First-principles data

orthorhombic Ti2SrPbO6 in Amm2
functional: r2SCAN
mean electron effective mass: 0.80 m_e

orthorhombic In2BP2As in Imm2
functional: PBE
bulk modulus: 73 GPa